Computed values

Compound & System & Functional & Remark & Result \\
\hline
clean W(110) & reaction AlMe3 → C3H8Al* + H* (by C-H scission; AlMe3 = trimethylaluminium) at a full inhibitor layer of butanethiol (bound by BuSH → C4H9* + S* + ½ H2; 2.7 per nm²), surface cell area 1.48 nm², p = 10 Pa & transition-state theory on r2SCAN+rVV10 & not checked against measurements; the inhibitors move aside, over an unknown barrier; with estimated vibrations & log₁₀ of the net reaction rate per surface site (s⁻¹) at 150 °C, side reactions ignored -5.1; log₁₀ of the net reaction rate per surface site (s⁻¹) at 250 °C, side reactions ignored -4.5; log₁₀ of the net reaction rate per surface site (s⁻¹) at 350 °C, side reactions ignored -4.1 \\
a-Si$_{3}$N$_{4}$ with 4.3 NH$_{2}$/nm² and 4.3 NH/nm² & reaction N-H* + MoO2Cl2 → N-MoO2Cl* + HCl at a full inhibitor layer of CF3COOH (bound by CF3COOH + NH2* → C2O2F3* + NH3; 3.4 per nm²), less one molecule per cell,, surface cell area 1.16 nm², p = 10 Pa & transition-state theory on HSE06-D3(BJ)//r2SCAN+rVV10 & not checked against measurements; its edge-sharing tetrahedra may be unusually reactive; one patch of a glass that a learned potential made; the slab has a lower form; with estimated vibrations & log₁₀ of the net reaction rate per surface site (s⁻¹) at 250 °C, side reactions ignored -0.5; log₁₀ of the net reaction rate per surface site (s⁻¹) at 400 °C, side reactions ignored -0.6; log₁₀ of the net reaction rate per surface site (s⁻¹) at 550 °C, side reactions ignored -0.6 \\
clean Cu(111) & reaction SiMe3(NHSiMe3) → hmds* + H* (by N-H scission; SiMe3(NHSiMe3) = hexamethyldisilazane), surface cell area 0.88 nm², p = 10 Pa & transition-state theory on rev-vdW-DF2//r2SCAN+rVV10 & this method missed its lab check on sticking probabilities; assumes that the H is carried off; crowded by its periodic images; with estimated vibrations & log₁₀ of the net reaction rate per surface site (s⁻¹) at 150 °C, side reactions ignored -13.7; log₁₀ of the net reaction rate per surface site (s⁻¹) at 250 °C, side reactions ignored -11.3; log₁₀ of the net reaction rate per surface site (s⁻¹) at 350 °C, side reactions ignored -9.6; log₁₀ of the net reaction rate per surface site (s⁻¹) at 450 °C, side reactions ignored -8.3 \\
amorphous SiO2 with 4.1 F per nm² & reaction HfCp(NMe2)3 → Hf(C5H5)(NMe2)2* + NMe2* (opening one of the surface's Si-O bonds; HfCp(NMe2)3 = (cyclopentadienyl)tris(dimethylamido)hafnium), 1.45 nm² cell, gas at 10 Pa & transition-state theory on optB88-vdW//r2SCAN+rVV10 & r2SCAN+rVV10 missed its lab check on sticking probabilities; one patch of a glass that a learned potential made; the product can fall back, so it assumes a further step that takes 1 s; the slab has a lower form; with estimated vibrations & log₁₀ of the net reaction rate per surface site (s⁻¹) at 150 °C, side reactions ignored 2.3; log₁₀ of the net reaction rate per surface site (s⁻¹) at 250 °C, side reactions ignored -1.6; log₁₀ of the net reaction rate per surface site (s⁻¹) at 350 °C, side reactions ignored -4.3; log₁₀ of the net reaction rate per surface site (s⁻¹) at 450 °C, side reactions ignored -6.2 \\
bare Co(0001) & reaction [C4H9S]* + HfCl4 → Cl* + [C4H9S]HfCl3 at a full inhibitor layer of butanethiol (bound by BuSH → C4H9S* + ½ H2; 6.1 per nm²), 1.47 nm² cell, gas at 10 Pa & transition-state theory on optB88-vdW//r2SCAN+rVV10 & not checked against measurements; a higher saddle may lie on the way; an inhibitor lifts off the surface, over an unknown barrier; an unconfirmed saddle; the separated products may be too high; with estimated vibrations & log₁₀ of the net reaction rate per surface site (s⁻¹) at 150 °C, side reactions ignored -20.0; log₁₀ of the net reaction rate per surface site (s⁻¹) at 250 °C, side reactions ignored -16.3; log₁₀ of the net reaction rate per surface site (s⁻¹) at 350 °C, side reactions ignored -13.7 \\
non-crystalline HfO$_{2}$ with 6.7 surface OH groups per square nanometer & reaction O-H* + Ru(PhEt)(Et-chd) → O-Ru(PhEt)(Et-chd·H)* (Ru(PhEt)(Et-chd) = (1-ethyl-1,4-cyclohexadiene)(ethylbenzene)ruthenium), surface cell area 1.19 nm², p = 10 Pa & transition-state theory on r2SCAN+rVV10 & this method missed its lab check on sticking probabilities; a lower path may exist; a structure isn't fully relaxed; crowded by its periodic images; one patch of a glass that a learned potential made; the product can fall back, so it assumes a further step that takes 1 s & log₁₀ of the net reaction rate per surface site (s⁻¹) at 150 °C, side reactions ignored -6.7; log₁₀ of the net reaction rate per surface site (s⁻¹) at 250 °C, side reactions ignored -8.1; log₁₀ of the net reaction rate per surface site (s⁻¹) at 350 °C, side reactions ignored -9.4; log₁₀ of the net reaction rate per surface site (s⁻¹) at 450 °C, side reactions ignored -10.4 \\
non-crystalline Al$_{2}$O$_{3}$ with 7.2 surface OH groups per square nanometer & reaction O-H* + MoCp2H2 → O-MoH2(C5H5)* + CpH (MoCp2H2 = bis(cyclopentadienyl)dihydridomolybdenum) at a full inhibitor layer of bis(dimethylamino)dimethylsilane (bound by SiMe2(NMe2)2 + H* → SiC4H12N* + C2H7N; 1.8 per nm²), surface cell area 1.11 nm², p = 10 Pa & transition-state theory on optB88-vdW//r2SCAN+rVV10 & not checked against measurements; one patch of a glass that a learned potential made; the slab has a lower form; with estimated vibrations & log₁₀ of the net reaction rate per surface site (s⁻¹) at 150 °C, side reactions ignored -20.5; log₁₀ of the net reaction rate per surface site (s⁻¹) at 250 °C, side reactions ignored -16.7; log₁₀ of the net reaction rate per surface site (s⁻¹) at 350 °C, side reactions ignored -14.1 \\
Cu$_{2}$O(100) with 5.6 bridging OH/nm² (model of native copper oxide) & reaction O-H* + HfCpCl3 → O-Hf(C5H5)Cl2* + HCl (HfCpCl3 = trichloro(cyclopentadienyl)hafnium), surface cell area 1.43 nm², p = 10 Pa & transition-state theory on rev-vdW-DF2//r2SCAN+rVV10 & this method missed its lab check on sticking probabilities; includes a rearrangement of the surface & log₁₀ of the net reaction rate per surface site (s⁻¹) at 150 °C, side reactions ignored 3.0; log₁₀ of the net reaction rate per surface site (s⁻¹) at 250 °C, side reactions ignored 2.1; log₁₀ of the net reaction rate per surface site (s⁻¹) at 350 °C, side reactions ignored 1.4; log₁₀ of the net reaction rate per surface site (s⁻¹) at 450 °C, side reactions ignored 1.0 \\
clean Ru(0001) & reaction [C6H17N2Si]* + Hf(NEtMe)4 → NEtMe* + [C6H17N2Si]Hf(NEtMe)3* (Hf(NEtMe)4 = tetrakis(ethylmethylamido)hafnium) at a full inhibitor layer of bis(dimethylamino)dimethylsilane (bound by SiMe2(NMe2)2 → SiC6H17N2* + ½ H2; 1.9 per nm²), less one molecule per cell,, surface cell area 1.57 nm², p = 10 Pa & transition-state theory on rev-vdW-DF2//r2SCAN+rVV10 & not checked against measurements; from a constrained structure, not a true saddle; the final products' energy is unknown; with estimated vibrations & log₁₀ of the net reaction rate per surface site (s⁻¹) at 150 °C, side reactions ignored -24.8; log₁₀ of the net reaction rate per surface site (s⁻¹) at 250 °C, side reactions ignored -21.4; log₁₀ of the net reaction rate per surface site (s⁻¹) at 350 °C, side reactions ignored -19.0 \\
bare (100)-oriented Si$_{0.5}$Ge$_{0.5}$ surface reconstructed into a p(2×2) pattern of tilted dimers & reaction PH2(tBu) → PH2* + tBu* (PH2(tBu) = (tert-butyl)phosphine), surface cell area 1.22 nm², p = 10 Pa & transition-state theory on HSE06-D3(BJ)//r2SCAN+rVV10 & r2SCAN+rVV10 missed its lab check on sticking probabilities; a by-product's leaving isn't counted; a lower path may exist; one random arrangement of the alloy; with estimated vibrations & log₁₀ of the net reaction rate per surface site (s⁻¹) at 150 °C, side reactions ignored -21.5; log₁₀ of the net reaction rate per surface site (s⁻¹) at 250 °C, side reactions ignored -15.0; log₁₀ of the net reaction rate per surface site (s⁻¹) at 350 °C, side reactions ignored -10.5; log₁₀ of the net reaction rate per surface site (s⁻¹) at 450 °C, side reactions ignored -7.6 \\
clean Mo(110) & reaction Mo(NtBu)2(NMe2)2 → Mo(NtBu)2(NMe2)* + NMe2* (Mo(NtBu)2(NMe2)2 = bis(tert-butylimido)bis(dimethylamido)molybdenum) at a full inhibitor layer of (dimethylamino)trimethylsilane (bound by SiMe3(NMe2) → SiC5H14N* + ½ H2; 2.0 per nm²), surface cell area 1.54 nm², p = 10 Pa & transition-state theory on r2SCAN+rVV10 & not checked against measurements; a product has no bond to the surface, and might desorb; the inhibitors move aside, over an unknown barrier; the product can fall back, so it assumes a further step that takes 1 s; with estimated vibrations & log₁₀ of the net reaction rate per surface site (s⁻¹) at 150 °C, side reactions ignored -18.6; log₁₀ of the net reaction rate per surface site (s⁻¹) at 250 °C, side reactions ignored -18.6; log₁₀ of the net reaction rate per surface site (s⁻¹) at 350 °C, side reactions ignored -18.8 \\
non-crystalline TiO$_{2}$ with 4.1 surface OH groups per square nanometer & reaction O-H* + Ru(tmm)(CO)3 → O-Ru(CO)3(tmm·H)* (Ru(tmm)(CO)3 = tricarbonyl(trimethylenemethane)ruthenium) at a full inhibitor layer of (dimethylamino)trimethylsilane (bound by SiMe3(NMe2) + H* → SiC3H9* + C2H7N; 3.4 per nm²), less one molecule per cell,, surface cell area 1.46 nm², p = 10 Pa & transition-state theory on ωB97M-V//r2SCAN+rVV10 & not checked against measurements; one patch of a glass that a learned potential made; the product can fall back, so it assumes a further step that takes 1 s; with estimated vibrations & log₁₀ of the net reaction rate per surface site (s⁻¹) at 150 °C, side reactions ignored -5.4; log₁₀ of the net reaction rate per surface site (s⁻¹) at 250 °C, side reactions ignored -5.9; log₁₀ of the net reaction rate per surface site (s⁻¹) at 350 °C, side reactions ignored -7.1 \\